First-principles data

Q: What does DFT (r2SCAN) give for Al₂Zn₂Sc₃ (space group C2/m)?
A: The imaginary dielectric function ε2 (interband only) at 3 eV is 14 and the imaginary dielectric function ε2 (interband only) at 5 eV is 8.0.

Q: What does r²SCAN+rVV10 give for K2YbCuCl6 (space group Fm-3m)?
A: The imaginary dielectric function ε2 (interband only) at 3 eV is 0.09 and the imaginary dielectric function ε2 (interband only) at 5 eV is 0.79.

Task: estimate the DFT (r2SCAN) result for PdCaAs (space group P6̄m2).
Answer: imaginary dielectric function ε2 (interband only) at 3 eV 12 and imaginary dielectric function ε2 (interband only) at 5 eV 6.2

Q: What does DFT (r2SCAN) give for Ag3Zn4 (space group Immm)?
A: The imaginary dielectric function ε2 (interband only) at 3 eV is 8.9 and the imaginary dielectric function ε2 (interband only) at 5 eV is 2.9.

Task: estimate the DFT (r2SCAN) result for indium (space group Fddd).
Answer: imaginary dielectric function ε2 (interband only) at 0.5 eV 62, imaginary dielectric function ε2 (interband only) at 0.75 eV 74, imaginary dielectric function ε2 (interband only) at 1 eV 52, imaginary dielectric function ε2 (interband only) at 1.25 eV 33, imaginary dielectric function ε2 (interband only) at 1.5 eV 22 and imaginary dielectric function ε2 (interband only) at 2 eV 16

Task: estimate the DFT (r2SCAN) result for AlMgB₄ (space group Immm).
Answer: imaginary dielectric function ε2 (interband only) at 0.5 eV 29, imaginary dielectric function ε2 (interband only) at 0.75 eV 15, imaginary dielectric function ε2 (interband only) at 1 eV 6.0, imaginary dielectric function ε2 (interband only) at 1.25 eV 3.8, imaginary dielectric function ε2 (interband only) at 1.5 eV 3.1 and imaginary dielectric function ε2 (interband only) at 2 eV 3.3

Q: What does DFT (r2SCAN) give for Sn₃InCu₄La₂ (space group P4̄m2)?
A: The imaginary dielectric function ε2 (interband only) at 0.5 eV is 58, the imaginary dielectric function ε2 (interband only) at 0.75 eV is 29, the imaginary dielectric function ε2 (interband only) at 1 eV is 17, the imaginary dielectric function ε2 (interband only) at 1.25 eV is 14, the imaginary dielectric function ε2 (interband only) at 1.5 eV is 17 and the imaginary dielectric function ε2 (interband only) at 2 eV is 18.

Task: estimate the DFT (r2SCAN) result for TaZr₂MgN₄ (space group P2/m).
Answer: imaginary dielectric function ε2 (interband only) at 0.5 eV 23, imaginary dielectric function ε2 (interband only) at 0.75 eV 20, imaginary dielectric function ε2 (interband only) at 1 eV 14, imaginary dielectric function ε2 (interband only) at 1.25 eV 11, imaginary dielectric function ε2 (interband only) at 1.5 eV 12 and imaginary dielectric function ε2 (interband only) at 2 eV 4.4

Task: estimate the DFT (r2SCAN) result for AgPdTa₃ (space group I4mm).
Answer: imaginary dielectric function ε2 (interband only) at 3 eV 19 and imaginary dielectric function ε2 (interband only) at 5 eV 10

Q: What does r²SCAN+rVV10 give for PtLa₄Te₂S (space group P2/m)?
A: The imaginary dielectric function ε2 (interband only) at 3 eV is 7.0 and the imaginary dielectric function ε2 (interband only) at 5 eV is 7.9.

Task: estimate the DFT (r2SCAN) result for Sc₈GeTe₄Se₃ (space group R3̄m).
Answer: imaginary dielectric function ε2 (interband only) at 0.5 eV 34, imaginary dielectric function ε2 (interband only) at 0.75 eV 8.5, imaginary dielectric function ε2 (interband only) at 1 eV 7.3, imaginary dielectric function ε2 (interband only) at 1.25 eV 16, imaginary dielectric function ε2 (interband only) at 1.5 eV 10 and imaginary dielectric function ε2 (interband only) at 2 eV 7.6

Q: What does DFT (r2SCAN) give for Mn2Co (space group I4/mmm)?
A: The imaginary dielectric function ε2 (interband only) at 0.5 eV is 56, the imaginary dielectric function ε2 (interband only) at 0.75 eV is 54, the imaginary dielectric function ε2 (interband only) at 1 eV is 38, the imaginary dielectric function ε2 (interband only) at 1.25 eV is 30, the imaginary dielectric function ε2 (interband only) at 1.5 eV is 29 and the imaginary dielectric function ε2 (interband only) at 2 eV is 21.

Task: estimate the DFT (r2SCAN) result for Zr₃Hf₂ScN₆ (space group C2/m).
Answer: imaginary dielectric function ε2 (interband only) at 0.5 eV 52, imaginary dielectric function ε2 (interband only) at 0.75 eV 67, imaginary dielectric function ε2 (interband only) at 1 eV 17, imaginary dielectric function ε2 (interband only) at 1.25 eV 7.1, imaginary dielectric function ε2 (interband only) at 1.5 eV 3.8 and imaginary dielectric function ε2 (interband only) at 2 eV 1.4

Task: estimate the DFT (r2SCAN) result for Sn₃Ni₅Sr (space group Cmcm).
Answer: imaginary dielectric function ε2 (interband only) at 0.5 eV 75, imaginary dielectric function ε2 (interband only) at 0.75 eV 52, imaginary dielectric function ε2 (interband only) at 1 eV 38, imaginary dielectric function ε2 (interband only) at 1.25 eV 28, imaginary dielectric function ε2 (interband only) at 1.5 eV 19 and imaginary dielectric function ε2 (interband only) at 2 eV 13

Q: What does DFT (r2SCAN) give for In₄ScSrO₈ (space group R3m)?
A: The imaginary dielectric function ε2 (interband only) at 0.5 eV is 0.00, the imaginary dielectric function ε2 (interband only) at 0.75 eV is 0.00, the imaginary dielectric function ε2 (interband only) at 1 eV is 0.00, the imaginary dielectric function ε2 (interband only) at 1.25 eV is 3.0, the imaginary dielectric function ε2 (interband only) at 1.5 eV is 3.4 and the imaginary dielectric function ε2 (interband only) at 2 eV is 0.53.

Q: What does DFT (r2SCAN) give for SnGaSr₂ (space group Amm2)?
A: The imaginary dielectric function ε2 (interband only) at 0.5 eV is 2.1, the imaginary dielectric function ε2 (interband only) at 0.75 eV is 9.3, the imaginary dielectric function ε2 (interband only) at 1 eV is 7.3, the imaginary dielectric function ε2 (interband only) at 1.25 eV is 12, the imaginary dielectric function ε2 (interband only) at 1.5 eV is 14 and the imaginary dielectric function ε2 (interband only) at 2 eV is 17.

Q: What does DFT (r2SCAN) give for Ga₁₂CoSc₄ (space group Im3̄m)?
A: The imaginary dielectric function ε2 (interband only) at 0.5 eV is 101, the imaginary dielectric function ε2 (interband only) at 0.75 eV is 58, the imaginary dielectric function ε2 (interband only) at 1 eV is 61, the imaginary dielectric function ε2 (interband only) at 1.25 eV is 50, the imaginary dielectric function ε2 (interband only) at 1.5 eV is 29 and the imaginary dielectric function ε2 (interband only) at 2 eV is 25.

Q: What does DFT (r2SCAN) give for Pd₂SrSb₂ (space group P2₁/m)?
A: The imaginary dielectric function ε2 (interband only) at 3 eV is 6.6 and the imaginary dielectric function ε2 (interband only) at 5 eV is 7.2.

Q: What does DFT (r2SCAN) give for La2Pt3AgAl4 (space group P-4m2)?
A: The imaginary dielectric function ε2 (interband only) at 3 eV is 5.9 and the imaginary dielectric function ε2 (interband only) at 5 eV is 7.8.

Q: What does DFT (r2SCAN) give for Zr6AgBi2 (space group P-62m)?
A: The imaginary dielectric function ε2 (interband only) at 0.5 eV is 31, the imaginary dielectric function ε2 (interband only) at 0.75 eV is 30, the imaginary dielectric function ε2 (interband only) at 1 eV is 32, the imaginary dielectric function ε2 (interband only) at 1.25 eV is 32, the imaginary dielectric function ε2 (interband only) at 1.5 eV is 28 and the imaginary dielectric function ε2 (interband only) at 2 eV is 22.

Task: estimate the DFT (r2SCAN) result for ZnCo₂V₂ (space group P4/mbm).
Answer: imaginary dielectric function ε2 (interband only) at 0.5 eV 75, imaginary dielectric function ε2 (interband only) at 0.75 eV 46, imaginary dielectric function ε2 (interband only) at 1 eV 40, imaginary dielectric function ε2 (interband only) at 1.25 eV 38, imaginary dielectric function ε2 (interband only) at 1.5 eV 40 and imaginary dielectric function ε2 (interband only) at 2 eV 35

Q: What does DFT (r2SCAN) give for Zn₅NiLa₆ (space group Immm)?
A: The imaginary dielectric function ε2 (interband only) at 0.5 eV is 84, the imaginary dielectric function ε2 (interband only) at 0.75 eV is 40, the imaginary dielectric function ε2 (interband only) at 1 eV is 29, the imaginary dielectric function ε2 (interband only) at 1.25 eV is 29, the imaginary dielectric function ε2 (interband only) at 1.5 eV is 25 and the imaginary dielectric function ε2 (interband only) at 2 eV is 21.

Q: What does DFT (r2SCAN) give for RuTa₂B₂ (space group P4/mnc)?
A: The imaginary dielectric function ε2 (interband only) at 0.5 eV is 64, the imaginary dielectric function ε2 (interband only) at 0.75 eV is 49, the imaginary dielectric function ε2 (interband only) at 1 eV is 41, the imaginary dielectric function ε2 (interband only) at 1.25 eV is 31, the imaginary dielectric function ε2 (interband only) at 1.5 eV is 23 and the imaginary dielectric function ε2 (interband only) at 2 eV is 21.

Task: estimate the DFT (r2SCAN) result for WVNb (space group Imma).
Answer: imaginary dielectric function ε2 (interband only) at 3 eV 20 and imaginary dielectric function ε2 (interband only) at 5 eV 19